Computed values

Crystal & System & Functional & Remark & Result \\
\hline
aqueous equilibrium [WO$_3$(OH)]⁻ + C$_6$H$_6$O ⇌ [WO$_2$(C$_6$H$_5$O)(OH)$_2$]⁻ & ligand, in any protonation state: phenolate & ωB97M-V/C-PCM//B3LYP-D4 with no outer waters & not checked against measurements, and ωB97M-V/SMD's mean absolute error on binding constants is 9.3 log units & log10 of the equilibrium constant at 25 °C -2.0 \\
the aqueous equilibrium [WO3(OH)]⁻ + C6H6O3 ⇌ [WO2(C6H5O3)(OH)2]⁻ & ligand, in any protonation state: maltolate & PBE0-D3(BJ)/SMD//B3LYP-D4 with 12 explicit outer waters & not checked against measurements, and ωB97M-V/SMD's mean absolute error on binding constants is 2.5 log units & log10 of the equilibrium constant at 25 °C 3.2 \\
ligand-exchange equilibrium [Hf(OH)$_4$(H$_2$O)$_2$] + C$_7$H$_6$O$_3$ ⇌ [Hf(C$_7$H$_4$O$_3$)(OH)$_2$(H$_2$O)$_3$] + H$_2$O in water & ligand, in any protonation state: salicylate & ωB97M-V/C-PCM//B3LYP-D4 with no outer waters & not checked against measurements, and ωB97M-V/SMD's mean absolute error on binding constants is 9.3 log units & log10 of the equilibrium constant at 25 °C 3.9 \\
uptake of one C$_6$H$_6$O$_2$ molecule by [Sn(C$_6$H$_4$O$_2$)(OH)$_2$(H$_2$O)$_2$](aq) to produce [Sn(C$_6$H$_4$O$_2$)$_2$(H$_2$O)$_2$](aq) with loss of 2 H$_2$O & ligand, in any protonation state: catecholate & r2SCAN-D4/SMD//B3LYP-D4 with 12 explicit outer waters & not checked against measurements, and ωB97M-V/SMD's mean absolute error on binding constants is 2.5 log units & log10 of the equilibrium constant at 25 °C 1.2 \\
the aqueous equilibrium [Zr(OH)2(H2O)6]²⁺ + C6H6O ⇌ [Zr(C6H5O)(OH)(H2O)6]²⁺ + H2O & ligand, in any protonation state: phenolate & ωB97M-V/C-PCM//B3LYP-D4 with no outer waters & not checked against measurements, and ωB97M-V/SMD's mean absolute error on binding constants is 9.3 log units & log10 of the equilibrium constant at 25 °C 1.6 \\
the aqueous equilibrium [TeO(C2H4NO2)(OH)4]⁻ + C2H5NO2 ⇌ [TeO2(C2H4NO2)2(OH)]⁻ + 2 H2O & ligand, in any protonation state: glycinate & DLPNO-CCSD(T)/CBS//B3LYP-D4 plus ωB97M-V/SMD solvation with no outer waters & not checked against measurements, and ωB97M-V/SMD's mean absolute error on binding constants is 9.3 log units & log10 of the equilibrium constant at 25 °C -5.6 \\
the aqueous equilibrium [TaO(OH)4(H2O)]⁻ + C2H5NO2 ⇌ [TaO(C2H4NO2)(OH)3]⁻ + 2 H2O & ligand, in any protonation state: acetohydroxamate & r2SCAN-D4/SMD//B3LYP-D4 with 12 explicit outer waters & not checked against measurements, and ωB97M-V/SMD's mean absolute error on binding constants is 2.5 log units & log10 of the equilibrium constant at 25 °C 7.0 \\
uptake of one C$_4$H$_7$NO$_4$ molecule by [Zr(OH)$_4$(H$_2$O)$_2$](aq) to produce [Zr(C$_4$H$_5$NO$_4$)(OH)$_2$(H$_2$O)$_2$](aq) with loss of 2 H$_2$O & ligand, in any protonation state: L-aspartate & ωB97M-V/SMD//B3LYP-D4 with 12 explicit outer waters & not checked against measurements, and ωB97M-V/SMD's mean absolute error on binding constants is 2.5 log units & log10 of the equilibrium constant at 25 °C 7.7; standard Gibbs energy of reaction at 25 °C -44.0 kJ/mol \\
aqueous-phase complexation reaction Ru(OH)$_4$(H$_2$O)$_2$ + HSO$_4$⁻ + H⁺ ⇌ RuO(SO$_4$)(H$_2$O)$_4$ + H$_2$O & ligand, in any protonation state: sulfate & ωB97M-V/SMD//B3LYP-D4 with no outer waters and a literature proton hydration energy & not checked against measurements, and ωB97M-V/SMD's mean absolute error on binding constants is 9.3 log units & log10 of the equilibrium constant at 25 °C 6.9; standard Gibbs energy of reaction at 25 °C -39.6 kJ/mol \\
aqueous-phase reaction [Zr(OH)$_2$(H$_2$O)$_6$]²⁺ + C$_9$H$_7$NO → [Zr(C$_9$H$_6$NO)(OH)(H$_2$O)$_4$]²⁺ + 3 H$_2$O & ligand, in any protonation state: 8-hydroxyquinolinate & ωB97M-V/SMD//B3LYP-D4 with 12 explicit outer waters & not checked against measurements, and ωB97M-V/SMD's mean absolute error on binding constants is 2.5 log units & log10 of the equilibrium constant at 25 °C 5.9; standard Gibbs energy of reaction at 25 °C -33.7 kJ/mol \\
formation of [WO(C₂H₄NO₂)(OH)₂(H₂O)] from [WO(OH)₃(H₂O)₂] and C₂H₅NO₂ in aqueous solution with release of 2 H₂O & ligand, in any protonation state: glycinate & r2SCAN-D4/SMD//B3LYP-D4 with no outer waters & not checked against measurements, and ωB97M-V/SMD's mean absolute error on binding constants is 9.3 log units & log10 of the equilibrium constant at 25 °C 5.0 \\
the aqueous equilibrium [Sn(SO4)(OH)2(H2O)3] + HSO4⁻ + H⁺ ⇌ [Sn(HSO4)(SO4)(OH)(H2O)3] + H2O & ligand, in any protonation state: sulfate & r2SCAN-D4/SMD//B3LYP-D4 with 12 explicit outer waters & not checked against measurements, and ωB97M-V/SMD's mean absolute error on binding constants is 2.5 log units & log10 of the equilibrium constant at 25 °C -4.6 \\
aqueous-phase reaction [TiO(H$_2$O)$_5$]²⁺ + C$_7$H$_6$O$_3$ → [Ti(C$_7$H$_5$O$_3$)(OH)(H$_2$O)$_3$]²⁺ + 2 H$_2$O & ligand, in any protonation state: salicylate & ωB97M-V/SMD//B3LYP-D4 with no outer waters & not checked against measurements, and ωB97M-V/SMD's mean absolute error on binding constants is 9.3 log units & log10 of the equilibrium constant at 25 °C -0.9; standard Gibbs energy of reaction at 25 °C 4.9 kJ/mol \\